{"compound": "KNa2Au3SbAs", "space_group": "R3m", "method": "LDA", "volume per atom [Å³/atom]": 23.3}
{"compound": "Sc6As2PS3", "space_group": "C2/m, #12", "method": "r²SCAN+SOC", "volume per atom [Å³/atom]": 18.9}